Computed values

## trigonal CsK₂Ho(PO₄)₂ (space group #164)
DFT (r2SCAN) results
modulus of rigidity: 34.9 GPa
Young's modulus of elasticity: 88.2 GPa
negative ratio of transverse to axial strain: 0.26
density ρ: 4.27 g/cm^3
bulk modulus (K): 56.3 GPa
universal anisotropy: 1.6

## trigonal Cs₂GdYO₄ (space group #164)
DFT (r2SCAN) results
density-of-states mass of conduction electrons: 1.2 m_e
effective conduction band density of states (300 K): 3.4e+19 per cm³
separation between the lowest conduction band and the next one of the same spin: 0.03 eV
effective mass of holes: 7.3 m_e
mdh*: 5.6 m_e
effective valence band density of states (300 K): 3.4e+20 per cm³

## orthorhombic BiAuO₃ (space group #63)
DFT (r2SCAN) results
Bi 6s orbital occupancy per atom: 1.9
bismuth 6s band centre (filled states only, valence band top at zero): -9.27 eV
Bi 6p orbital occupancy per atom: 1.3
bismuth 6p band centre (filled states only, valence band top at zero): -4.46 eV
Au 5d orbital occupancy per atom: 8.8
gold 5d band centre (filled states only, valence band top at zero): -4.49 eV

## monoclinic Sn₃AsTe₂ (space group #15)
r2SCAN+rVV10 results
Vzz at the As nucleus: -2.47 ×10²¹ V/m²
(Vxx − Vyy)/Vzz at the As site: 0.94
modulus of the arsenic nuclear quadrupole coupling e²Qq/h: 18.6 MHz
highest zero-field quadrupole resonance frequency of the As nuclei: 10.6 MHz
Vzz at the Te nucleus: -7.17 ×10²¹ V/m²
(Vxx − Vyy)/Vzz at the Te site: 0.55